First-principles data

formula, space group, case, theory, remark, result
Ti4CuAg, No. 123, in the Ti4AuAg lattice, r2SCAN+SOC, -, density of states N(E) averaged over approximately E_F ± 0.2 eV 0.586 states/eV per atom
MgSc2Sn, P4/mmm, -, vdW-DF-C09, -, density of states N(E) averaged over approximately E_F ± 0.2 eV 1.056 states/eV per atom; mean Fermi velocity ⟨v_F⟩ 2.653 10⁵ m/s
LaPtIn3, No. 107, "(001) biaxial strain, ε = +2%", DFT (LDA), -, density of states N(E) averaged over approximately E_F ± 0.2 eV 0.501 states/eV per atom
Pd2Sn3, P-3m1, on the lattice of Pd2Ga3, SG4, -, density of states N(E) averaged over approximately E_F ± 0.2 eV 0.373 states/eV per atom
Na2PtP2, Cmcm, -, DFT-PBEsol, -, density of states N(E) averaged over approximately E_F ± 0.2 eV 0.134 states/eV per atom
Ta2Si, P-3m1, -1% biaxial strain in the (10-10) plane, HISS, -, density of states N(E) averaged over approximately E_F ± 0.2 eV 0.223 states/eV per atom; mean Fermi velocity ⟨v_F⟩ 5.065 10⁵ m/s; strain energy E_s 0.911 meV per atom; ⟨σ_∥⟩ (tension positive) -1.258 GPa
Ta2GeC, No. 160, -, DFT-r2SCAN, -, density of states N(E) averaged over approximately E_F ± 0.2 eV 0.267 states/eV per atom; mean Fermi velocity ⟨v_F⟩ 6.195 10⁵ m/s
Zn4BiTeSBr, No. 119, -, DFT-HSE06, -, density of states N(E) averaged over approximately E_F ± 0.2 eV 0.139 states/eV per atom
Heusler VRu2Si, -, -, DFT-PBEsol, not the ground state, density of states N(E) averaged over approximately E_F ± 0.2 eV 0.842 states/eV per atom; mean Fermi velocity ⟨v_F⟩ 2.019 10⁵ m/s; DOS spin polarization near E_F 70.26 %; highest spin moment of any atom 0.793 Bohr magnetons
NbMo2, No. 63, -, DFT-PBEsol, -, density of states N(E) averaged over approximately E_F ± 0.2 eV 0.514 states/eV per atom; arithmetic mean of the Voigt and Reuss shear moduli 104.5 GPa; isotropic Young's modulus in the Voigt–Reuss–Hill (VRH) scheme 274.7 GPa; VRH Poisson's ratio 0.315; polycrystalline longitudinal sound velocity 6.260 km s⁻¹; polycrystalline transverse sound velocity 3.255 km s⁻¹
Ti5Pd3, No. 123, -, DFT-PBEsol, -, density of states N(E) averaged over approximately E_F ± 0.2 eV 0.793 states/eV per atom; arithmetic mean of the Voigt and Reuss shear moduli 60.46 GPa; isotropic Young's modulus in the Voigt–Reuss–Hill (VRH) scheme 160.9 GPa; C11 239.6 GPa; C12 87.35 GPa; C13 141.8 GPa
IrPt, P4/mmm, -, optB86b-vdW, -, density of states N(E) averaged over approximately E_F ± 0.2 eV 1.471 states/eV per atom; direction-averaged Drude plasma frequency 8.489 eV; Drude ħω_p (ab-plane component) 8.288 eV; intraband plasma energy for polarisation parallel to the c axis 8.878 eV; direction-averaged ρλ 3.969 10⁻¹⁶ Ω m²; ab-plane ρ × λ 4.198 10⁻¹⁶ Ω m²
In2Cu, No. 15, -, DFT-r2SCAN, -, density of states N(E) averaged over approximately E_F ± 0.2 eV 0.311 states/eV per atom; direction-averaged Drude plasma frequency 7.971 eV; direction-averaged ρλ 10.01 10⁻¹⁶ Ω m²
AgCu6In, No. 187, -, r2SCAN-L, -, density of states N(E) averaged over approximately E_F ± 0.2 eV 0.234 states/eV per atom
PdPt, R-3m, -, DFT-PBEsol, -, density of states N(E) averaged over approximately E_F ± 0.2 eV 1.920 states/eV per atom; mean Fermi velocity ⟨v_F⟩ 3.377 10⁵ m/s
LiSrZnF6, No. 149, -, vdW-DF-cx, "doubtful: a missing or small moment may come from starting with too little spin, or none", density of states N(E) averaged over approximately E_F ± 0.2 eV 1.057 states/eV per atom